{"compound": "pentavanadium octasulfide", "space_group": "C2/m, #12", "system": "+0.5% isotropic strain within the (100) plane", "method": "PBEsol+DMFT", "max. long-lived d moment (PM state) [Bohr magnetons]": 2.099, "maximum instantaneous local moment of a d shell [Bohr magnetons]": 2.485, "mass enhancement m*/m": 2.392}
{"compound": "LiC2Se2", "space_group": "C2/m", "method": "PBEsol", "enthalpy of formation [eV atom⁻¹]": 0.1}